HSE06 hybrid DFT run on Pd5Sn (C2/m), -1.5% biaxial strain in the (010) plane finished: density of states N(E) averaged over approximately E_F ± 0.2 eV = 0.361 states/eV per atom, total energy per atom referenced to zero strain = 3.569 meV/atom, mean biaxial stress (tension positive) = -2.765 GPa
HSE06 hybrid DFT run on MgTiAu4 (#65) finished: density of states N(E) averaged over approximately E_F ± 0.2 eV = 0.257 states/eV per atom, modulus of rigidity (Hill average) = 51.90 GPa, E_Hill = 138.7 GPa, Poisson's ratio (Voigt–Reuss–Hill average) = 0.336, v_L (polycrystal) = 3.872 km/s, transverse elastic wave velocity in the polycrystal = 1.923 km/s
AM05 run on Ti4AgAl5 (#123), using the Ni4AgAl5 cell parameters finished: density of states N(E) averaged over approximately E_F ± 0.2 eV = 0.622 states/eV per atom
r²SCAN+SOC run on VMo7 (P4/mmm) finished: density of states N(E) averaged over approximately E_F ± 0.2 eV = 0.531 states/eV per atom
LDA (VWN) run on Zr3S4Te2 (#156) finished: density of states N(E) averaged over approximately E_F ± 0.2 eV = 0.272 states/eV per atom
DFT-LDA run on NbWMo2 (P4/mmm) finished: density of states N(E) averaged over approximately E_F ± 0.2 eV = 0.492 states/eV per atom, mean Fermi velocity ⟨v_F⟩ = 7.170 10⁵ m/s
r2SCAN meta-GGA run on CoAuNi (I4mm) finished: density of states N(E) averaged over approximately E_F ± 0.2 eV = 0.778 states/eV per atom, mean Fermi velocity ⟨v_F⟩ = 3.250 10⁵ m/s, spin polarization around the Fermi energy = -68.88 %, maximum local spin moment = 2.064 Bohr magnetons
r2SCAN meta-GGA run on AgCu (#129) finished: density of states N(E) averaged over approximately E_F ± 0.2 eV = 0.267 states/eV per atom, modulus of rigidity (Hill average) = 37.89 GPa, E_Hill = 103.1 GPa, single-crystal elastic constant C11 = 181.5 GPa, single-crystal elastic constant C12 = 84.04 GPa, single-crystal elastic constant C13 = 111.9 GPa
DFT (PBEsol) run on LaHgBiO (#129) finished: density of states N(E) averaged over approximately E_F ± 0.2 eV = 0.224 states/eV per atom, single-crystal elastic constant C11 = 102.2 GPa, single-crystal elastic constant C12 = 52.82 GPa, single-crystal elastic constant C13 = 41.51 GPa, single-crystal elastic constant C33 = 49.33 GPa, single-crystal elastic constant C44 = -8.29 GPa
HSE06 hybrid DFT run on AgNiSn (#129) finished: density of states N(E) averaged over approximately E_F ± 0.2 eV = 0.440 states/eV per atom
HSE06 hybrid DFT run on Ru3As2 (#164) finished: density of states N(E) averaged over approximately E_F ± 0.2 eV = 0.367 states/eV per atom
rMS-RPBEl run on YCu2In (Fm-3m), on the lattice of HfCu2In finished: density of states N(E) averaged over approximately E_F ± 0.2 eV = 0.298 states/eV per atom, mean Fermi velocity ⟨v_F⟩ = 7.139 10⁵ m/s
OFR2 run on TaIrTiAl (#216) (remark: not the ground state) finished: density of states N(E) averaged over approximately E_F ± 0.2 eV = 0.381 states/eV per atom, mean Fermi velocity ⟨v_F⟩ = 2.524 10⁵ m/s, spin polarization around the Fermi energy = -10.82 %, maximum local spin moment = 1.528 Bohr magnetons
TPSS run on HgNi (#221), (001) in-plane biaxial strain of -2.25%, no out-of-plane cell relaxation finished: density of states N(E) averaged over approximately E_F ± 0.2 eV = 0.566 states/eV per atom, mean Fermi velocity ⟨v_F⟩ = 5.854 10⁵ m/s
revTPSS run on ScZr3Sn2 (#115) finished: density of states N(E) averaged over approximately E_F ± 0.2 eV = 0.893 states/eV per atom
SCAN+rVV10 run on SrPt2As2 (#139) finished: density of states N(E) averaged over approximately E_F ± 0.2 eV = 0.419 states/eV per atom
PBEsol+D3(BJ) run on Ba2Au3Pb (#25) finished: density of states N(E) averaged over approximately E_F ± 0.2 eV = 0.488 states/eV per atom
LAK run on In2Al2NSb3 (P3m1) finished: density of states N(E) averaged over approximately E_F ± 0.2 eV = 0.123 states/eV per atom
BLYP run on NiAuIn (#74) finished: density of states N(E) averaged over approximately E_F ± 0.2 eV = 0.379 states/eV per atom
DFT (PBEsol) run on Co4Al3Ge (#123) finished: density of states N(E) averaged over approximately E_F ± 0.2 eV = 0.526 states/eV per atom, spin polarization around the Fermi energy = 32.20 %, maximum local spin moment = 0.537 Bohr magnetons
mBEEF run on CaAlF6 (#225) finished: density of states N(E) averaged over approximately E_F ± 0.2 eV = 1.482 states/eV per atom
r²SCAN-L run on MgYZn2Hg (#119) finished: density of states N(E) averaged over approximately E_F ± 0.2 eV = 0.567 states/eV per atom
optB88-vdW run on TaPt2 (Cmcm), +1.5% uniaxial strain along [100], other dimensions held finished: density of states N(E) averaged over approximately E_F ± 0.2 eV = 0.421 states/eV per atom, total energy per atom referenced to zero strain = 4.342 meV/atom, tension-positive uniaxial stress = 5.734 GPa
r2SCAN meta-GGA run on B2 CoGa (#221), [001], [110] shear strain component = +6.75% finished: density of states N(E) averaged over approximately E_F ± 0.2 eV = 0.616 states/eV per atom, mean Fermi velocity ⟨v_F⟩ = 2.624 10⁵ m/s, total energy per atom referenced to zero strain = 20.45 meV/atom, shear stress component = 8.545 GPa
WC run on TiSi2-type TiGe2 finished: density of states N(E) averaged over approximately E_F ± 0.2 eV = 0.368 states/eV per atom
r²SCAN+SOC run on TiTaCoAl5 (P4/mmm) (remark: not the ground state) finished: density of states N(E) averaged over approximately E_F ± 0.2 eV = 0.502 states/eV per atom, maximum local spin moment = 2.077 Bohr magnetons, maximum absolute site-resolved orbital moment m_orb = 0.115 Bohr magnetons
r2SCAN meta-GGA run on VPtGe (#11) finished: density of states N(E) averaged over approximately E_F ± 0.2 eV = 0.491 states/eV per atom
TPSS run on WV2C2 (#166) finished: density of states N(E) averaged over approximately E_F ± 0.2 eV = 0.723 states/eV per atom
DFT-LDA run on CaAuZn2 (#160) finished: density of states N(E) averaged over approximately E_F ± 0.2 eV = 0.417 states/eV per atom, mean Fermi velocity ⟨v_F⟩ = 8.047 10⁵ m/s, ħω_p (directional average) = 6.849 eV, ab-plane unscreened plasma frequency = 7.421 eV, unscreened plasma frequency along c = 5.528 eV, orientationally averaged ρλ figure of merit = 9.996 10⁻¹⁶ Ω m²
DFT (PBEsol) run on Au3In (#59), under 3 GPa finished: density of states N(E) averaged over approximately E_F ± 0.2 eV = 0.298 states/eV per atom
HSE06 hybrid DFT run on Mo2RhPt (#123) finished: density of states N(E) averaged over approximately E_F ± 0.2 eV = 0.447 states/eV per atom, mean Fermi velocity ⟨v_F⟩ = 6.565 10⁵ m/s
r²SCAN+SOC run on Ca2Cu2AsSb (P-6m2), +2.4% biaxial strain in the (10-10) plane, other dimensions held finished: density of states N(E) averaged over approximately E_F ± 0.2 eV = 0.133 states/eV per atom, total energy per atom referenced to zero strain = 10.61 meV/atom, mean biaxial stress (tension positive) = 3.106 GPa